First-principles data

vacant O site near the interface of SiO₂ on the (001) surface of Si₀.₅Ge₀.₅ strained to Si, z = 5.6 Å into a-SiO₂ (z = 0 at interface 1), bonding neighbors: 2 Si
functional: HISS
remark: one site in one model; shallow levels aren't counted
stable charge across the gap of Si0.5Ge0.5: 0.00 e